transition-state theory on optB88-vdW//r2SCAN+rVV10 run on clean (100)-oriented TiN surface, MoCl5 adsorbed on a full inhibitor layer of butylphosphonic acid (bound by BuPO3H2 → PC4H10O3* + ½ H2; 5.6 per nm²), 1.78 nm² cell, gas at 10 Pa (remark: not checked against measurements; the adsorbed precursor is ionized, so this holds only at about one per cell; with estimated vibrations) finished: log10 of the fractional coverage of physisorbed or chemisorbed intact molecules in equilibrium with the gas at 400 °C, not counting reactions = -4.8